Computed values

HSE06@PBE gives a 2D sheet of Sb2SSeTe a computed min. direct gap of 1.467 eV.